Simulation summary

AlCdC2Ni6 (P4/mmm), (1,1) superlattice | DFT (PBEsol) | calculated band gap Eg: 0.0 eV